DFT results

compound & symmetry & system & theory & remark & highest spin moment of any atom [Bohr magnetons] \\
\hline
delafossite silver indium oxide & - & bismuth dopant on a silver site, 1 in every 7 substituted & HSE12 & doubtful: differences from other cells or methods may come from unequal k-meshes, smearings or other settings & 0.302 \\
Cr$_7$Se$_8$ & C2/m, No. 12 & - & HSE06 hybrid DFT & - & 3.553 \\
GdCuOSe & P4/nmm & - & HSE06 hybrid DFT & - & 6.926 \\
GeSb$_4$STe$_6$ & P$\bar{3}$m1, No. 164 & titanium dopant on an antimony site (next to 6 Te), 1 in every 16 substituted & r²SCAN+rVV10 & doubtful: the run may have ended in a false, metastable or unconverged electronic or spin state & 1.028 \\